We ran DFT (PBEsol) on the (0001) surface of SrCu2Ga (R-3m) and found that its work function is 2.4 eV.

We ran DFT (r2SCAN) on the (100) surface of La4Si3 (I-43d) and found that its work function is 2.0 eV.

When the (0001) face of hexagonal lithium borocarbide (P63/mmc, hexagonal) is calculated with DFT (r2SCAN), the work function is 1.5 eV.

When the (010) face of orthorhombic NaLaRh2O6 (Pmn21, orthorhombic) is calculated with DFT (r2SCAN), the work function is 5.3 eV.

When the (0001) face of rhombohedral TiTaRe2 (R-3m, rhombohedral) is calculated with DFT (PBEsol), the work function is 4.1 eV.

We ran DFT (r2SCAN) on the (100) surface of TaIr (Pmma) and found that its work function is 4.4 eV.

Experiment gives Ta (Im-3m) a work function of 4.15 eV (single crystal, (001) face). When the (001) face of tetragonal tantalum (P42/mnm, tetragonal) is calculated with DFT (r2SCAN), the work function is 3.9 eV.

We ran DFT (r2SCAN) on the (111) face of orthorhombic Cu4In2Sn (Cmcm, orthorhombic) and found that its work function is 4.1 eV.